First-principles data

tetragonal Ba₃ZrTi₂O₉ in P4mm, uniaxially strained by +0.5% along [001] by PBEsol -> strain energy 0.115 meV atom⁻¹, axial stress under uniaxial loading (tensile positive) 0.623 GPa